Calculated properties

Compound & Space group & Case & Theory & Remark & Result \\
\hline
θ-CuAl$_2$ with Ti substituted on Al sites at the (112)[1$\bar{1}$0] symmetric tilt grain boundary & - & 0.83 nm² per solute atom & DFT (PBEsol) & not checked against measurements; the fracture surfaces are metastable & solute-induced change in the work of separation per solute atom in the Rice-Wang model, lowest-energy site on either fracture surface (negative = embrittling) 0.27 eV \\
dehydrated a-SiO$_2$ surface carrying free OH groups (1.4 per nm²) alongside strained, exposed Si atoms & - & C atom (bonded to 3 H and O) of intact adsorbed Hf(MeCp)2Me(OMe), θ = 0.69 nm⁻² & r2SCAN ΔSCF on r2SCAN+rVV10 geometries & not checked against measurements; one small patch, and a learned potential made the glass; the surface is metastable, as it has a lower form & core-level C 1s binding-energy shift (relative to C bonded to 3 H and O in gaseous Hf(MeCp)2Me(OMe)) 0.19 eV; initial-state part of the C 1s shift (relative to C bonded to 3 H and O in gaseous Hf(MeCp)2Me(OMe)) 0.85 eV; final-state (screening) part of the C 1s shift (relative to C bonded to 3 H and O in gaseous Hf(MeCp)2Me(OMe)) -0.66 eV \\
shorted metal-ferroelectric-metal structure of Pca2_1 Hf$_{0.5}$Zr$_{0.5}$O$_2$(001) with W(110) as top and bottom electrodes & - & 8 cation planes thick, ordered alloy, bcc W strained to fit the film, abrupt single-domain model, polarization counted from cubic fluorite, with 1/6 O removed for each outermost cation at its top interface, at the top electrode & PBEsol on r2SCAN+rVV10 geometries & the same calculation in r2SCAN+rVV10 missed its lab check; includes any change in the interface's bonding & Δφ$_{Bn}$ on switching P from pointing toward the electrode to pointing away from it -0.15 eV \\
gaseous AlBr3 & - & - & r2SCAN+rVV10 & - & dimer formation energy from two monomers per dimer, negative if bound -1.28 eV \\
V_O in amorphous Ga-Zn-O (Ga:Zn = 5:1 at. ratio) & - & - & r2SCAN + transition-state theory & a learned potential made the glass; not checked against measurements & standard deviation among samples of the activation energy of the defect diffusivity D, charge +2, 100 to 400 °C 0.25 eV \\
a-In–Ga–Zn–O with cation ratio In:Ga:Zn = 1:1:2 & - & O atom (bonded to 4 In; 3.52 Å from the defect) at an O vacancy holding one H (charge +1; as H on metal; the missing O was bonded to 2 In and 2 Zn; nearest metals Zn at 1.9 Å, In at 2.1 Å, In at 2.5 Å, Zn at 3.0 Å and Ga at 3.4 Å) & r2SCAN meta-GGA & such values missed their lab check; a learned potential made the glass & NQCC C_Q for ¹⁷O -2.02 MHz; quadrupole asymmetry parameter η 0.58 \\
zinc-blende gallium(III) phosphide & F$\bar{4}$3m, #216 & Si at the Ga position (Si$_\text{Ga}$), in the q = +1 charge state & r2SCAN meta-GGA & such values missed their lab check, which had only other elements & P 2p binding-energy shift from the defect-free crystal in the initial-state approximation (average of 4 atoms 2.3 Å from the defect center) 0.69 eV; Ga 2p binding-energy shift from the defect-free crystal in the initial-state approximation (average of 11 atoms 3.9 Å from the defect center) 0.37 eV \\
gas-phase ion-pair formation e⁻ + Te(SiMe3)Cl → TeCl⁻ + SiMe3⁺ + e⁻ & - & - & r2SCAN-D4//ωB97X-D3(BJ) & not checked against measurements & thermodynamic threshold energy at 0 K 6.76 eV \\
gas-phase abstraction Ru(cymene)(chd) + H → Ru(cyclo[C(CH(CH2)(CH3))CHCHC(CH3)CHCH])(chd) + H2 & - & chd: 1,3-cyclohexadiene, cymene: p-cymene & PBE0-D3(BJ)//ωB97X-D3(BJ) & the same calculation in ωB97M-V missed its lab check on transition metals' reaction enthalpies & ΔH$_r$(T = 298 K) -7.0 kJ mol⁻¹ \\
the gas-phase dissociation MoF3(NH2) → MoF3 + NH2 & - & - & PBE0-D3(BJ)//ωB97X-D3(BJ) & not checked against measurements & bond dissociation energy (BDE) at 0 K 2.86 eV \\
Ca and Hf co-doped wurtzite GaN (8.33% and 8.33% of cation sites, respectively) & - & (0001) monodomain film, in-plane biaxial strain 0%, a single quasi-random Ga$_{40}$Ca$_4$Hf$_4$N$_{48}$ configuration & r2SCAN meta-GGA & not checked against measurements & piezoelectric modulus e$_{33}$ 1.06 C/m2; piezoelectric modulus e$_{31}$ -0.43 C/m2; piezoelectric modulus e$_{15}$ -0.29 C/m2; effective thin-film piezoelectric coefficient e$_{31}$,f -0.81 C/m2 \\
amorphous InGaZnO$_4$ quenched at 3 K/ps & - & O atom (bonded to 2 In and 1 Zn; to 2 In and 2 Zn without the defect; 3.69 Å from the defect) at an O vacancy holding one H (charge -1; as H on metal; the missing O was bonded to 2 In and 1 Zn; nearest metals Zn at 1.4 Å, Ga at 1.5 Å, In at 2.4 Å, Zn at 2.9 Å and Zn at 3.5 Å) & r2SCAN meta-GGA & such values missed their lab check; a learned potential made the glass; metals trap two of the electrons, and in HSE06 such forms are almost never as stable as charge +1; the sign means little, as η is near 1 & NQCC C_Q for ¹⁷O -3.08 MHz; quadrupole asymmetry parameter η 0.97 \\
gas-phase reaction SiF3I → SiF3 + I & - & - & r2SCAN+rVV10//PBE0-D3(BJ) & - & ΔH$_r$(T = 298 K) 318.7 kJ mol⁻¹ \\
ring cleavage of cyclo[SiSiSi]* to give SiSiSi* on the (0001) facet of Ru & - & - & harmonic transition-state theory on RPBE//rev-vdW-DF2 & an adsorbate's atoms are at most weakly bonded to each other & log10 of the forward rate coefficient in s⁻¹ at 200 °C 8.2; log10 of the forward rate coefficient in s⁻¹ at 300 °C 9.0; log10 of the forward rate coefficient in s⁻¹ at 400 °C 9.6; log10 k$_r$ (s⁻¹) for the reverse reaction at 300 °C 11.2 \\
bare Mo(110) surface & - & C atom (bonded to 3 H and C; one of 2 alike) of intact adsorbed AlMe2(OiPr), θ = 0.89 nm⁻² & r2SCAN ΔSCF on r2SCAN+rVV10 geometries & not checked against measurements; at best metastable, as a reacted form is lower & core-level C 1s binding-energy shift (relative to C bonded to 3 H and C in gaseous AlMe2(OiPr), after adding the adsorbate-free surface's work function) -0.74 eV; initial-state part of the C 1s shift (relative to C bonded to 3 H and C in gaseous AlMe2(OiPr), after adding the adsorbate-free surface's work function) 1.25 eV; final-state (screening) part of the C 1s shift (relative to C bonded to 3 H and C in gaseous AlMe2(OiPr), after adding the adsorbate-free surface's work function) -1.99 eV \\
cubic yttrium(III) oxide & Ia$\bar{3}$, #206 & Ba at the Y position (Ba$_\text{Y}$), at the 8a Wyckoff position with 6 O nearest neighbours, average distance 2.28 Å & r2SCAN with HSE06 band edges + a polaron self-interaction correction & this method missed its lab check on levels & zero-phonon line (ZPL) for electron capture at q = 0 4.52 eV; Franck-Condon shift d$_{FC}$ for capture of an electron by a center of charge 0 1.14 eV; mean energy of the phonons coupled to electron capture by a center of charge 0 51 meV; lower bound on the Huang–Rhys factor S for electron capture in charge state 0 22.2; classical activation energy for non-radiative electron capture by a centre of charge 0 2.52 eV; PL FWHM (300 K, electron capture, initial charge 0) 0.65 eV \\
ligand-exchange reaction RuOF$_4$ + SiH$_3$N(CH$_3$)$_2$ → RuO(N(CH$_3$)$_2$)F$_3$ + SiH$_3$F in the gas phase & - & - & PBE0-D3(BJ)//ωB97X-D3(BJ) & not checked against measurements & ΔH$_r$(T = 298 K) -184.4 kJ mol⁻¹ \\
[Hg(NH$_2$OH)(H$_2$O)$_5$]2+ in water & - & octahedral, singlet, ligand bound by 1 amine N, protonated at O on N; ligand, in any protonation state: hydroxylamine & B3LYP-D4/C-PCM with 12 explicit outer waters & - & d$_{av}$(Hg–N_amine) 2.242 angstrom; Hg–water bond distance (avg.) 2.512 angstrom; n$_{HB}$ donated to outer-shell waters 11; total number of HBs accepted from the outer solvating waters 4 \\
an isolated pair of neutral O and Bi atoms & - & lowest electronic state found, head-on collision, by centre-of-mass energy & scalar-relativistic CCSD(T) & not checked against measurements; lacks spin-orbit coupling, which matters here & r$_{min}$(E = 1 eV) 1.536 angstrom; r$_{min}$(E = 3 eV) 1.484 angstrom; r$_{min}$(E = 10 eV) 1.367 angstrom; r$_{min}$(E = 30 eV) 1.201 angstrom; r$_{min}$(E = 100 eV) 0.964 angstrom \\
gaseous Ni(SiHCl2)Cp & - & - & ωB97M-V//ωB97X-D3(BJ) & a ground state's spin is unsure & triplet energy relative to the singlet state 6.8 kJ mol⁻¹ \\
C11b MoSi$_2$ (112)[1$\bar{1}$0] symmetric tilt GB with Cl on Si sites & - & number of solute atoms per unit GB area = 1.22 nm⁻² & DFT (PBEsol) & not checked against measurements & energy of segregation from the same kind of site in bulk MoSi$_2$ to the most stable site (negative if bound) -1.06 eV \\
the aqueous cleavage of the Si-N bond of Si(NH2)F2-NH2 (a cluster model of silicon nitride) by HF with H3O⁺ & - & 3 further explicit waters, etchant at 1 mol/L, its parts already together, associative path & ωB97M-V/C-PCM//B3LYP-D4 & this method missed its lab check; in ωB97M-V/SMD it lies below a neighboring minimum, so is no barrier from that side & free energy of TS1 (Si–F formation with H transfer) relative to the isolated reactants at 25 °C 8.9 kJ mol⁻¹; free energy of the hydrogen-transfer transition state TS2 with respect to the isolated reactants at 25 °C -66.7 kJ mol⁻¹; ΔG(TS4) vs. separated reactants (H transfer, 25 °C) -131.2 kJ mol⁻¹ \\
a-In–Ga–Zn–O with cation ratio In:Ga:Zn = 3:1:2 & - & O atom (bonded to 3 In; 3.55 Å from the defect) at an O vacancy (charge 0; the missing O was bonded to 2 In and 1 Ga; nearest metals In at 1.7 Å, In at 2.3 Å, Ga at 2.4 Å, Ga at 3.1 Å and Zn at 3.5 Å) & HSE06 on r2SCAN geometries & such values missed their lab check; a learned potential made the glass; it may ionize in a larger cell & NQCC C_Q for ¹⁷O 6.31 MHz \\
otherwise uncovered Si$_{0.5}$Ge$_{0.5}$(001)-2×1, commensurate with the silicon lattice at −2.0% strain & - & reaction H* + H* → H2(g) (recombinative desorption) at neighbouring atoms of two dimers in one row (Si-H and Si-H), in-plane supercell area 2.36 nm² & transition-state theory on HSE06-D3(BJ)//r2SCAN+rVV10 & r2SCAN+rVV10 missed its lab check on barriers; a higher saddle may lie on the way; its electronic state is in doubt; one random arrangement of the alloy & log₁₀ of the first-order rate constant for barrier crossing at 400 °C, in s⁻¹ -6.0; log₁₀ of the first-order rate constant for barrier crossing at 600 °C, in s⁻¹ -1.3; log₁₀ of the first-order rate constant for barrier crossing at 800 °C, in s⁻¹ 1.6; log₁₀ of the first-order rate constant for barrier crossing at 1000 °C, in s⁻¹ 3.6 \\